Computed values

Crystal & Space group & Theory & Elongation of the Wulff polyhedron & Flatness of the Wulff polyhedron & Fractional area of the dominant set of symmetry-equivalent faces on the Wulff polyhedron [%] & Mean surface energy of the equilibrium morphology [J m⁻²] & Energy of formation of a 5 nm nanocrystal [eV atom⁻¹] & Sphericity (Wulff construction) \\
\hline
Ba3MnNb2O9 & P-3m1 & r2SCAN meta-GGA & 1 & 1.18 & 50 & 0.97 & -2.963 & 0.937 \\